With CCSD(T)//ωB97X-D3(BJ), we obtain for the gas-phase dissociative ionization e⁻ + GeH3(NEtMe) → GeH2(NEtMe) + H⁺ + 2 e⁻ (remark: not checked against measurements) a 0 K thermochemical threshold energy of 17.00 eV. Calculations on Sn3Au3K (space group Pmmn) (crystal structure from r²SCAN, cell edges a, b, c in order of increasing length) with HSE06 hybrid DFT yield a G/A (ballistic) across (001) of 0.395 ×10¹⁵ S/m², a G/A (ballistic) across (100) of 0.415 ×10¹⁵ S/m², a G/A (ballistic) across (010) of 0.329 ×10¹⁵ S/m², a G/A (ballistic) across (110) of 0.395 ×10¹⁵ S/m², a G/A (ballistic) across (101) of 0.404 ×10¹⁵ S/m² and a G/A (ballistic) across (011) of 0.344 ×10¹⁵ S/m². With optB88-vdW//r2SCAN+rVV10, we obtain for MoO2Cl2 adsorbed on a full inhibitor layer of (dimethylamino)trimethylsilane (bound by SiMe3(NMe2) → SiC5H14N* + ½ H2; 1.8 per nm²), less one molecule per cell, on bare Pt(111) surface (cell footprint 1.67 nm²) (remark: not checked against measurements) an energy of molecular adsorption, with negative values meaning bound of -1.18 eV. With scalar-relativistic r2SCAN, we obtain for the isolated neutral Na–Ni diatomic system (lowest electronic state found, interaction energy divided by the bare nuclear Coulomb repulsion) (remark: not checked against measurements) a V(r)/[Z₁Z₂e²/(4πε₀r)] at a separation of 0.45 Å of 0.0834, a V(r)/[Z₁Z₂e²/(4πε₀r)] at a separation of 0.5 Å of 0.0675, a V(r)/[Z₁Z₂e²/(4πε₀r)] at a separation of 0.6 Å of 0.0460, a V(r)/[Z₁Z₂e²/(4πε₀r)] at a separation of 0.7 Å of 0.0325, a V(r)/[Z₁Z₂e²/(4πε₀r)] at a separation of 0.8 Å of 0.0230 and a V(r)/[Z₁Z₂e²/(4πε₀r)] at a separation of 0.9 Å of 0.0158. With r2SCAN ΔSCF on r2SCAN+rVV10 geometries, we obtain for a C atom (in CH2O; bonded to 2 H and O, and to N of the surface) of reacted HCHO (turned into CH4NO (with NH2 from the slab, on Si)) on β-Si3N4(0001) surface with 6.0 NH2 and 6.0 NH groups per nm² (at a coverage of 0.67/nm²) (remark: its lab check passed, but had no case like this; other products may be lower) a C 1s BE (vs. E_vac of the adsorbate-free surface, one-point calibration to experiment) of 291.40 eV. With PBEsol ΔSCF on r2SCAN+rVV10 geometries, we obtain for a C atom (in C7H10Ru; bonded to 3 C and Ru) of the adsorbed product of the step Si-H* + Ru(EtCp)(dmpd) → Si-Ru(EtCp)* + Hdmpd (dmpd = 2,4-dimethylpentadienyl) on (2×1)-reconstructed Si(100) surface with each dimer atom capped by one H (at a coverage of 0.85/nm²) (remark: not checked against measurements; the product may have lower forms; less sure, as electrons probably drifted into a level that the hole pulls down) a core-level C 1s binding-energy shift (relative to C bonded to 3 C and Ru in gaseous Ru(EtCp)(dmpd), 1.42, 1.43, 1.50 and 2.23 Å from its heavy neighbours) of -0.46 eV. With r2SCAN meta-GGA, we obtain for O-vacancy defect in an a-In-Zn-O film composition of In:Zn = 2:1 (atomic) (168-atom supercell, sample 8) (remark: a learned potential made the glass; not checked against measurements; the RPA puts such levels lower in energy) a thermodynamic (+2/0) level measured downwards from the conduction band minimum, with the site optimized separately for each charge state of -0.98 eV. Calculations on aqueous Si-N scission of Si(NH2)2F-NHSiH3 (SiN cluster model) by 2 HF (with 3 extra water molecules treated explicitly, 1 mol L⁻¹ preassembled etchant, via an associative pathway) with ωB97M-V/C-PCM//B3LYP-D4 (remark: this method missed its lab check; probably overstates the barrier, as another protonated group would leave first; ωB97M-V's Si-N barriers are far below those from measured etch rates) yield a largest free energy barrier at 25 °C measured from the reactants or any preceding minimum of 46.8 kJ mol⁻¹ and a log10 of the Eyring rate constant per bond (s⁻¹) at 25 °C and 1 M preassociated etchant of 4.6. With r2SCAN+rVV10//rev-vdW-DF2, we obtain for Ru(CH2CHCH2)* + H* -> Ru* + CH3CHCH2* on ruthenium(0001) (remark: this method puts whole depositions too far uphill) a ΔE of reaction with adsorbates at infinite separation of 0.31 eV. With r2SCAN with an RPA correction, we obtain for the CTB on (111) in GaAs (space group F-43m) (rotation twin) (remark: not checked against measurements) a fault energy per unit area of 20.9 mJ/m². With r2SCAN meta-GGA, we obtain for an O atom (bonded to 2 In, 1 Ga and 1 Zn; 3.77 Å from the defect) at interstitial H (charge +1; as a hydroxyl; nearest metals Ga at 2.3 Å, Ga at 2.3 Å, Zn at 2.7 Å, In at 2.8 Å and Zn at 3.0 Å) in amorphous 2:1:2 indium-gallium-zinc oxide (remark: not checked against measurements; a learned potential made the glass; without the cell's charged background, about 0.2 eV higher per unit of positive charge; with the core hole its sign may differ) an initial-state O 1s core-level binding energy shift relative to the O average in the defect-free film of 0.10 eV and a defect-induced initial-state shift in the O 1s binding energy of the same atom of 0.16 eV. With r2SCAN meta-GGA, we obtain for an additional H atom in a-Ni50Zr50 (energetically most favourable site in one cell, with zirconium neighbours 2.05, 2.09, 2.16 and 2.16 Å away, ZPVE omitted) (remark: this method missed its lab check on diffusion barriers; a learned potential made the glass) a solution energy E_s per dissolved atom at the energetically preferred site, from H2 gas of -0.83 eV. With r2SCAN+rVV10, we obtain for SiMe3(OMe) adsorbed on bare Ge(100), with buckled dimers (p(2×2)) (molecular adsorption, coverage 0.78 nm⁻²) a sum of the net atomic Bader charges over the adsorbate of 0.01 e and a vacuum level shift ΔE_vac due to adsorption of -0.95 eV. With r2SCAN+rVV10, we obtain for a substrate-free ZrO2 film with a thickness of 4 cation layers, cut parallel to the (001) plane of the polar Pca21 crystal (polar axis along c, 2 H2O adsorbed on each surface and 1 H⁺ transferred from the positive to the negative surface per 27 Å² cell) (remark: not checked against measurements) an average nearest-neighbour bond length in cation plane 1 starting from the polarisation's positive face of 2.147 Å, an average nearest-neighbour bond length in cation plane 2 starting from the polarisation's positive face of 2.149 Å, an average nearest-neighbour bond length in cation plane 3 starting from the polarisation's positive face of 2.149 Å and an average nearest-neighbour bond length in cation plane 4 starting from the polarisation's positive face of 2.147 Å. With HSE06-D3(BJ)//r2SCAN+rVV10, we obtain for the reaction [C6H6N]* + Ru(tmm)(CO)3 → [C6H6N]Ru(tmm)(CO)2* + CO (Ru(tmm)(CO)3 = tricarbonyl(trimethylenemethane)ruthenium) at a full inhibitor layer of aniline (bound by aniline → C6H6N* + H*; 1.4 per nm²), less one molecule per cell, on dried amorphous SiO2 surface exposing strained Si sites (free OH density 1.4 nm⁻²) (cell footprint 1.45 nm²) (remark: not checked against measurements; one patch of a glass that a learned potential made; the slab has a lower form) a ΔE, separated reactants → adsorbed products of 1.17 eV. Calculations on an In atom (neighbours O at 2.16, 2.18, 2.19, 2.20, 2.24 and 2.45 Å; nearest metal Zn at 2.96 Å; 4.02 Å from the defect) at an O vacancy (charge +1; the missing O was bonded to 1 In and 3 Zn; nearest metals Zn at 1.6 Å, In at 2.1 Å, Zn at 2.1 Å, Zn at 2.5 Å and Zn at 3.1 Å) in In-Zn-O in the amorphous phase (In:Zn at. ratio 1:3) with LAK on r2SCAN geometries (remark: a learned potential made the glass; it may ionize in a larger cell; this form is never the stable one in HSE06) yield a l = 0 component of the spin population in the atom's PAW augmentation sphere of 0.003 electrons, an atomic p spin population (PAW sphere) of 0.000 electrons and a l = 2 spin population in the atom's PAW augmentation sphere of 0.000 electrons. Calculations on one Mn atom on unsupported monolayer h-BN with one missing N atom with r2SCAN+rVV10 (remark: this method missed its lab check) yield a depth of the deepest binding site below the free-atom energy (positive if bound) of 2.53 eV, an energy change on moving one Mn atom from the bulk to its most stable site of 0.93 eV and a ΔE_min (ref. adatom on pristine sheet) of -2.36 eV. Calculations on a Ga atom (bonded to 5 O; 3.93 Å from the defect) at an O vacancy holding one H (charge -1; as H on metal; the missing O was bonded to 4 Ga; nearest metals Ga at 1.9 Å, Ga at 2.1 Å, Ga at 2.2 Å, Ga at 2.3 Å and Ga at 3.2 Å) in a-Ga2O3 with r2SCAN meta-GGA (remark: not checked against measurements; a learned potential made the glass; metals trap two of the electrons, and in HSE06 such forms are almost never as stable as charge +1; without the cell's charged background, about 0.2 eV higher per unit of positive charge; with the core hole its sign may differ) yield an initial-state Ga 1s core-level binding energy shift relative to the Ga average in the defect-free film of -0.28 eV and a defect-induced initial-state shift in the Ga 1s binding energy of the same atom of -0.06 eV. Calculations on Zn7Mo (space group Fm-3m) (r2SCAN-optimized geometry) with r2SCAN with spin–orbit coupling + Boltzmann transport with a constant relaxation time (remark: the same calculation in r2SCAN missed its lab check on Hall coefficients for a constant mean free path) yield a 295 K ordinary Hall coeff. (low field, − for electrons, + for holes) of -5.98 ×10⁻¹⁰ m³/C. Calculations on a Ge_Ga-O_N pair in GaN (charge 0, atom: Ge with 3 N at 1.99 to 2.00 Å, part of the defect) with PBEsol ΔSCF on r2SCAN geometries (remark: such values missed their lab check) yield a Ge 2p core-level binding energy shift relative to substitutional Ge on the Ga site in charge state +1 of -1.86 eV. Calculations on Heusler ScNi2Sn (space group Fm-3m) (r2SCAN structure) with LAK + Boltzmann transport with a constant mean free path (remark: not checked against measurements) yield an orbital magnetoresistance with the field perpendicular to the current (three-axis average, field × mean free path = 100 T nm) of 1.1 %, an orbital magnetoresistance with the field perpendicular to the current (three-axis average, field × mean free path = 1000 T nm) of 30 %, an ordinary (orbital) longitudinal magnetoresistance averaged over three axes at a field–mean-free-path product of 100 T nm of 0.72 % and an ordinary (orbital) longitudinal magnetoresistance averaged over three axes at a field–mean-free-path product of 1000 T nm of 14 %. Calculations on tetragonal (P42/nmc) ZrO2 with Gd on 6.25% of the cation sites and compensating vacancies on 1.56% of the O sites (clamped to the polar phase's (111) plane at 0% biaxial strain, in its own lowest orientation, one quasi-random Zr30Gd2O63 cell) with r2SCAN meta-GGA (remark: not checked against measurements) yield a shortest pseudocubic lattice parameter of 5.111 Å, an intermediate pseudocubic lattice parameter of 5.123 Å and a longest cell edge in the pseudocubic setting of 5.228 Å. With DFT (PBEsol), we obtain for O-deficient, Ni-doped monoclinic Hf0.5Zr0.5O2 (P21/c), 9.38% of cation sites holding Ni and 4.69% of O sites empty for charge neutrality (fully relaxed Zr15Hf14Ni3O61 supercell, one special quasi-random structure) (remark: not checked against measurements) a ΔE vs. Pca2_1 of -44.6 meV per formula unit. Calculations on the reaction TaCp(CO)4* → Ta(cyclo[CCHCHCHCH])(CO)4* + H* on Al-terminated Al3Ta(110) with harmonic transition-state theory on r2SCAN+rVV10//rev-vdW-DF2 (remark: the same calculation in rev-vdW-DF2 missed its lab check on barriers) yield a lg(k_fwd/s⁻¹) at 200 °C of -1.8, a lg(k_fwd/s⁻¹) at 300 °C of 1.0, a lg(k_fwd/s⁻¹) at 400 °C of 2.9, a 300 °C reverse rate constant per site at unit coverages, log10(k/s⁻¹) of -2.0 and a common logarithm of the reaction probability per molecule striking the surface from the gas at 300 °C of -9.6. Calculations on Pca2₁ HfO2 with Al on 6.25% and Ta on 6.25% of the cation sites ((001) film, -2% biaxial strain, Hf28Al2Ta2O64 SQS cell, single domain, axis 1 = long axis, axis 3 ∥ P (fluorite reference)) with DFT (PBEsol) (remark: not checked against measurements) yield an elastic constant C11 of 436 GPa, an elastic constant C22 of 399 GPa, an elastic constant C33 of 409 GPa, an elastic constant C23 of 150 GPa, an elastic constant C13 of 132 GPa and an elastic constant C12 of 187 GPa. With r2SCAN+rVV10//rev-vdW-DF2, we obtain for N* on Mo(321) with 9.0 pre-adsorbed C* per nm² (1.11 nm² of surface per periodic cell) (remark: the same calculation in rev-vdW-DF2 missed its lab check on clean surfaces; the surface itself rearranges; the search may have missed a lower arrangement of the layer; may include a further rebuilding of the surface) a formation energy relative to NH3(g) and H2(g) of -0.47 eV and a weakening of adsorption relative to the clean surface (positive if weaker) of 0.39 eV. With ωB97X-D3(BJ), we obtain for gaseous BMe2(SiCl3) (name: dimethyl(trichlorosilyl)borane) a distance from central B to ligand C of 1.562 Å, a B–Si distance of 2.015 Å, a ∠C–B–C of 124 °, a narrowest C–B–Si angle of 117 ° and a widest C–B–Si angle of 119 °. With rev-vdW-DF2//r2SCAN+rVV10, we obtain for the reaction Hf(NMe2)4 → Hf(NMe2)3* + NMe2* (Hf(NMe2)4 = tetrakis(dimethylamido)hafnium) on amorphous TiO2 with 4.1 OH per nm² (1.46 nm² cell) (remark: not checked against measurements; one patch of a glass that a learned potential made) a ΔE, separated reactants → adsorbed products of -1.33 eV. Calculations on the reaction O-H* + MoCl5 → O-MoCl4* + HCl at a full inhibitor layer of dichlorodimethylsilane (bound by SiMe2Cl2 + H* → SiC2H6Cl* + HCl; 3.6 per nm²) on amorphous Al2O3 with 7.2 OH/nm² (1.11 nm² supercell, gas pressure 10 Pa) with transition-state theory on HSE06-D3(BJ)//r2SCAN+rVV10 (remark: not checked against measurements; from a constrained structure, not a true saddle; one patch of a glass that a learned potential made; the final products' energy is unknown; the slab has a lower form; with estimated vibrations) yield a lg(r_net / s⁻¹) per site, competing pathways excluded, T = 250 °C of -42.6, a lg(r_net / s⁻¹) per site, competing pathways excluded, T = 400 °C of -33.6 and a lg(r_net / s⁻¹) per site, competing pathways excluded, T = 550 °C of -27.9. Calculations on a Ga atom (bonded to 4 O at 1.85 to 1.97 Å) (the higher in coupling of 2 such) in Ga-Zn-O in the amorphous phase (Ga:Zn at. ratio 5:1) (no defects, quench #2) with r2SCAN with semicore states (remark: such values missed their lab check; a learned potential made the glass) yield a ⁷¹Ga quadrupolar coupling constant C_Q of 24.6 MHz. Calculations on acetic acid adsorbed on bare Si0.5Ge0.5(100), with buckled dimers (p(2×2)) (molecular adsorption, coverage 0.82 nm⁻²) with r2SCAN+rVV10 (remark: one random arrangement of the alloy) yield a sum of the net atomic Bader charges over the adsorbate of -0.17 e and a vacuum level shift ΔE_vac due to adsorption of -0.94 eV. Calculations on the gas-phase ligand exchange AlF3 + SiH2I2 → AlF2I + SiH2FI with transition-state theory with Eckart tunneling on r2SCAN-D4//ωB97X-D3(BJ) (remark: not checked against measurements; overstated, as the saddle lies below the reactants) yield a log10 k_HPL at 100 °C (k in cm³/molecule/s) of -13.2, a log10 k_HPL at 200 °C (k in cm³/molecule/s) of -13.5, a log10 k_HPL at 300 °C (k in cm³/molecule/s) of -13.6 and a log10 k_HPL at 400 °C (k in cm³/molecule/s) of -13.7.